Computed values

We ran BEEF-vdW on the (010) facet of Rb₂CaZn₂Se₄ in C2/m (6.2 Å thin film) and found that its ionization potential (IP) is 3.81 eV.
We ran r2SCAN on Sc₄IrBi₂ in I4/mcm and found that its ΔH_f is -0.88 eV per atom.